Computed values

compound, system, theory, shortest bond from adsorbate N to surface Mo [Å], largest change in Zr-N bond length on adsorption [Å], largest change in C-N bond length on adsorption [Å], largest change in C-H bond length on adsorption [Å]
Zr(NMe2)4 adsorbed on bare Mo(110), "molecular adsorption, coverage 0.89 nm⁻²", r2SCAN+rVV10, 2.27, 0.158, 0.026, 0.026